| crystal | space group | case | functional | result |
|---|---|---|---|---|
| Au2 Pd6 V1 | C2/m | +4.5% shear, axes [001] and [010] | r²SCAN | density of states within about 0.2 eV of the Fermi level 0.788 states/eV per atom; spin polarisation near the Fermi level 34.10 %; largest spin moment on one atom 1.910 μB; energy relative to the unstrained cell 7.864 meV/atom; shear stress 3.632 GPa |
| Ba2 Cu1 Pd3 Zn4 | C222 | - | LDA | density of states within about 0.2 eV of the Fermi level 0.469 states/eV per atom |
| Fe1 Ni3 Pt1 | Imm2 | - | PBEsol | density of states within about 0.2 eV of the Fermi level 1.128 states/eV per atom; spin polarisation near the Fermi level -64.12 %; largest spin moment on one atom 2.791 μB |
| Hf4 Pt3 Ti1 | Cmmm | - | LDA | density of states within about 0.2 eV of the Fermi level 1.248 states/eV per atom |